rev-vdW-DF2 run on bare Cu(111) substrate, ordered monolayer of the phosphonic acid C6H7O3P (R-PO(OH)2 → RPO3H* + ½ H2, R = phenyl), 3.64 molecules/nm², 1 per cell (remark: this kind of calculation missed its lab check) finished: monolayer thickness (from the uncoated surface's top atom to the molecules', not counting H) = 6.5 Å